DFT results

We ran hybrid DFT (HSE06) on a Si-on-N antisite in beta-Si3N4 (charge +2, spin 1/2, on the N site with 3 Si at a mean 1.73 Å, about C1 symmetry, nucleus: Si with 3 N at 1.69 to 1.72 Å and 1 Si at 2.21 Å, 2.21 Å from the atom with the most spin) (remark: the isotropic part lacks core polarization) and found that its weakest principal silicon-29 hyperfine coupling is -16.0 MHz, its ²⁹Si hyperfine parameter A2 (principal values ordered by magnitude) is -16.3 MHz and its largest-magnitude principal component of A(²⁹Si) is -28.9 MHz.
We ran hybrid DFT (HSE06) on the complex formed by a Zn substitutional and a F interstitial in Si (charge 0, spin 1/2, about Cs symmetry, nucleus: Si with 1 Zn at 2.32 Å and 3 Si at 2.32 to 2.35 Å, 4.12 Å from the atom with the most spin, mean of 2 alike) (remark: the isotropic part lacks core polarization) and found that its weakest principal silicon-29 hyperfine coupling is -5.09 MHz, its ²⁹Si hyperfine parameter A2 (principal values ordered by magnitude) is -6.06 MHz and its largest-magnitude principal component of A(²⁹Si) is -24.5 MHz.